Within r2SCAN, beryllium monoxide (Pm-3n) is found to have a nearest-neighbour bond length d(Be–O) of 1.64 Å.